First-principles data

crystal & space group & theory & result \\
\hline
MgAg2In & No. 123 & DFT-r2SCAN & imaginary dielectric function ε2 (interband only) at 3 eV 8.5; imaginary dielectric function ε2 (interband only) at 5 eV 1.7 \\
Y2Ta4Zn3C3 & No. 15 & DFT-r2SCAN & intraband plasma frequency 2.31 eV; root mean square (RMS) electron velocity on the Fermi surface 2.83 ×10⁵ m/s; interconnect figure of merit ρλ 28.3 ×10⁻¹⁶ Ω m²; minimum plasma frequency 2.05 eV; max. plasma freq. 2.66 eV; ρλ product along the best axis 22.8 ×10⁻¹⁶ Ω m² \\